Within optB86b-vdW, Y2ZnGeO6 in R3 is found to have a CBM effective mass of 0.48 m0. AlAuTe2 in I-42d was studied in optB86b-vdW (remark: doubtful: the gap is so narrow that the bands may be inverted), where its CBM effective mass equals 0.03 m0. Within r²SCAN, BaINSr in P63mc is found to have a CBM effective mass of 0.71 m0. As2Ca2CsRb in P4mm was studied in HSE06, where its CBM effective mass equals 0.23 m0. Within PBEsol, Lu2N2O3Sc2 in Cm is found to have a CBM effective mass of 1.06 m0. Cs2HgGeSe4 in I-4 was studied in r²SCAN, where its CBM effective mass equals 0.40 m0. GeTe2Zn in P3m1 was studied in vdW-DF3-opt1 (remark: doubtful), where its CBM effective mass equals 0.20 m0. Within r²SCAN, LiO4Re in I-4 (remark: doubtful) is found to have a CBM effective mass of 3.52 m0.